Calculated properties

1. RhTi3 in Cmcm: PET-OMAD-S (machine-learned potential) (remark: without LO-TO splitting) highest phonon wavenumber at q = 0 (without LO–TO splitting) 289 cm⁻¹
2. M'-lutetium tantalate: r²SCAN (remark: without LO-TO splitting) highest phonon wavenumber at q = 0 (without LO–TO splitting) 823 cm⁻¹
3. AgNiTi4 in P4/mmm, on the lattice of Ti4NiCu: HSE (remark: without LO-TO splitting) highest phonon wavenumber at q = 0 (without LO–TO splitting) 354 cm⁻¹
4. HfTi5CN5 in P3m1: SevenNet-0 (machine-learned potential) (remark: without LO-TO splitting) highest phonon wavenumber at q = 0 (without LO–TO splitting) 611 cm⁻¹